Computed values

According to r2SCAN meta-GGA, Cu3InTiS4 (P21/m) has a cell volume per atom of 21 Å^3/atom.